r2SCAN+rVV10 with HSE06 band edges run on I4_1/a CaZnF4(101) on a Pnma YCuS2(100) substrate finished: valence-band edge of CaZnF4 above that of YCuS2 = -4.68 eV, conduction-band edge of CaZnF4 above that of YCuS2 = 0.491 eV
r2SCAN+rVV10 with HSE06 band edges run on F-43m NbFeSb(100) on Pm-3m BaSnO3(100), fit 2 finished: valence-band edge of NbFeSb above that of BaSnO3 = 2.56 eV, conduction-band edge of NbFeSb above that of BaSnO3 = 1.23 eV
r2SCAN+rVV10 with HSE06 band edges run on P63/mmc InSe(0001) on I41/amd ScVO4(101), fit 2 finished: valence-band edge of InSe above that of ScVO4 = 1.58 eV, conduction-band edge of InSe above that of ScVO4 = -1.44 eV
r2SCAN+rVV10 with HSE06 band edges run on Fm-3m PbS(110) on F-43m CdS(110), fit 2 finished: valence-band edge of PbS above that of CdS = 1.43 eV, conduction-band edge of PbS above that of CdS = -0.232 eV